Compound & Space group & System & Method & Remark & Result \\
\hline
ordered Ga$_{0.75}$Al$_{0.25}$P & I2$_{1}$2$_{1}$2$_{1}$, No. 24 & In$_{\mathrm{Al}}$ defect, 1 in 4 & r²SCAN & - & unit-cell edge length a 5.489 Å; b 5.487 Å; cell length c 21.92 Å; average nearest-neighbor distance at the 4-coordinate dopant site 2.504 Å; relative change in volume per atom 1.437 % \\
AgAl$_{5}$Se$_{8}$ (silver aluminum selenide) & P$\bar{4}$2m, No. 111 & - & GGA-PBEsol & - & volume 24.2 Å3/atom \\
Rh$_{6}$Zn$_{5}$B (rhodium zinc boride) & Immm, No. 71 & (001) surface, 12.2 Å film & MACE-MPA-0 (machine-learned potential) & - & surface energy γ 1.50 J m-2 \\
TiTa$_{2}$Si$_{2}$ (titanium tantalum silicide) & P4/mbm, No. 127 & Ge$_{\mathrm{Si}}$ defect, 1 in 12 & PET-OMAD-S (machine-learned potential) & - & substitutional energy 0.62 eV \\
intermetallic HfZr$_{2}$Co$_{3}$(10$\bar{1}$0) & P$\bar{3}$m1, No. 164 & 7.7 Å film & r²SCAN & doubtful & work function Φ 3.62 eV \\
Sc$_{2}$Br$_{2}$Cl & C2/m, No. 12 & Sc$_{\mathrm{i}}^{0}$ defect, 30-atom cell & rVV10 & - & calculated maximum gap around the Fermi energy 0.353 eV; calculated energy separation between the highest filled and lowest empty states 0.000 eV \\
VW2 & I4/mmm & Sn substituting for V, 1 in 9 & HSE & - & substitutional energy 2.25 eV \\
LaPt2Ag3 & P6/mmm & - & optB88-vdW & - & density of states N(E) averaged over approximately E$_{F}$ ± 0.4 eV 0.341 states/eV per atom \\
Mg3LaY2Ir3 & Amm2 & (010) surface, 12.5 Å film & GGA-PBEsol & - & density of states N(E) averaged over approximately E$_{F}$ ± 0.2 eV 0.465 states/eV per atom \\
Sn2Ge3SeTe4 & Cm & neutral Ge-on-Te antisite (site 4 of 4), 30-atom cell, from the pure elements & r2SCAN+rVV10 & doubtful & formation energy 1.49 eV \\
Cd$_{3}$Zn$_{4}$S$_{4}$Se$_{3}$ & R3m, No. 160 & O$_{\mathrm{i}}^{0}$ defect, 42-atom cell, from the pure elements & r2SCAN+D4 & - & formation energy 0.26 eV \\
chalcopyrite copper indium sulfide & - & Bi$_{\mathrm{Cu}}$ defect, 1 in 8 & PET-OMAD-S (machine-learned potential) & - & substitutional energy 2.12 eV \\
PtTeSe$_{4}$ & C2/m, No. 12 & Sb$_{\mathrm{Se}}$ defect (2-fold site), 1 in 24 & optB88-vdW & doubtful: it includes the strain energy of another functional's geometry & substitutional energy -0.06 eV \\
Cu$_{3}$AgSi$_{2}$S$_{2}$Se$_{4}$ & P1, No. 1 & - & r²SCAN & - & E$_{f}$ -0.39 eV per atom \\
RbEuO$_{2}$ (rubidium europium oxide) & R$\bar{3}$m, No. 166 & - & r²SCAN & - & density of states N(E) averaged over approximately E$_{F}$ ± 0.4 eV 0.300 states/eV per atom; spin polarisation in the vicinity of the Fermi level 100 %; maximum atom-resolved spin moment 5.922 Bohr magnetons \\
Ta$_{3}$WSeTe$_{7}$ & Cm, No. 8 & - & MS-PBEl & doubtful: the cell's symmetry or starting geometry may have kept it from a lower structure & density of states N(E) averaged over approximately E$_{F}$ ± 0.4 eV 0.585 states/eV per atom \\
intermetallic Mg$_{4}$In$_{3}$ & Immm, No. 71 & - & GGA-PBEsol & - & density of states N(E) averaged over approximately E$_{F}$ ± 0.2 eV 0.400 states/eV per atom \\
FeZrBr$_{6}$ (iron zirconium bromide) & C2/m, No. 12 & S$_{\mathrm{Br}}$ defect (site 2 of 2), 1 in 24 & HSE & doubtful: it includes the strain energy of another functional's geometry & substitutional energy 2.34 eV \\
CePd2Al8 & C2/m & - & PET-OMat-S (machine-learned potential) & - & bulk modulus B$_{0}$ 92 GPa \\
Al$_{6}$C$_{3}$N$_{2}$ & R$\bar{3}$m, No. 166 & W$_{\mathrm{Al}}$ defect (next to 1 N), 1 in 24 & r²SCAN & doubtful & net spin magnetic moment per cell 0.093 Bohr magnetons; maximum atom-resolved spin moment 0.045 Bohr magnetons \\
ScIn$_{2}$Al$_{2}$N$_{5}$ (scandium indium aluminum nitride) & Cm, No. 8 & V$_{\mathrm{In}}^{0}$ defect (site 1 of 2), 30-atom cell, from the pure elements & HSE & doubtful: it includes the strain energy of another functional's geometry & formation energy 5.75 eV \\
PbGe$_{2}$Br$_{6}$ & C2/m, No. 12 & - & rVV10 & - & VRH shear modulus G 8.04 GPa; Hill-averaged Young's modulus 21.22 GPa; ν$_{VRH}$ 0.320 \\
LaCuPdSb2 & P4/nmm & neutral B interstitial, 40-atom cell, from the pure elements & r²SCAN & - & formation energy 2.23 eV \\
La$_{2}$YLuO$_{6}$ (lanthanum yttrium lutetium oxide) & R3, No. 146 & Y$_{\mathrm{La}}^{0}$ defect (site 1 of 2), 30-atom cell, from the pure elements & r2SCAN+D3(BJ)-ATM & - & formation energy -0.43 eV \\
scandium(III) telluride(001) & Fddd, No. 70 & 6.1 Å film & HISS & - & calculated E$_{g}$ 1.74 eV \\
intermetallic Ta$_{6}$W$_{5}$Mo(010) & Immm, No. 71 & 13.6 Å film & GGA-PBEsol & - & density of states N(E) averaged over approximately E$_{F}$ ± 0.2 eV 0.785 states/eV per atom \\
Pt7Sn & Fm-3m & neutral Pt-on-Sn antisite, 32-atom cell, Pt-rich & SevenNet-0 (machine-learned potential) & - & formation energy 0.06 eV \\
ordered W$_{1.5}$Mo$_{1.5}$Pt & P4mm, No. 99 & Mn$_{\mathrm{W}}$ defect (next to 2 Mo, 4 Pt and 6 W), 1 in 12 & HSE & - & density of states N(E) averaged over approximately E$_{F}$ ± 0.4 eV 0.611 states/eV per atom; spin polarisation in the vicinity of the Fermi level -2.31 %; net spin magnetic moment per cell 3.201 Bohr magnetons; maximum atom-resolved spin moment 4.101 Bohr magnetons \\
intermetallic IrNiCu$_{2}$Al$_{4}$ & Cmm2, No. 35 & Ir$_{\mathrm{Cu}}^{0}$ defect, 32-atom cell & r²SCAN & - & density of states N(E) averaged over approximately E$_{F}$ ± 0.4 eV 0.208 states/eV per atom \\
intermetallic Ti$_{2}$Ru$_{4}$PtAl$_{3}$ & R3m, No. 160 & - & HSE & - & calculated E$_{g}$ 0.00 eV \\
SrH$_{12}$O$_{6}$Cl$_{2}$ & P321, No. 150 & Br$_{\mathrm{Cl}}$ defect, 1 in 4 & r²SCAN & - & substitutional energy 0.39 eV \\
MgZnTe2 & - & (110) film, about 11 Å thick, with S for the outermost Te & r²SCAN & - & electron affinity (EA) 3.53 eV \\